Calculated properties

At the optB88-vdW//rev-vdW-DF2 level, NH2NH adsorbed on Mo(110) precovered with 1.1 PhMe per nm² (surface cell area 1.75 nm²) (remark: the same calculation in rev-vdW-DF2 missed its lab check on clean surfaces; the clean surface's cell may differ in width) shows a change in adsorption energy relative to the clean surface (positive = weaker binding) of 0.14 eV.